{"compound": "Cs2InBr4Cl", "space_group": "I4mm", "method": "PBE0", "energy of mixing ΔE_mix (reference states: Cs2InCl5 and Cs2InBr5, both in space group I4mm) [meV atom⁻¹]": 0.495}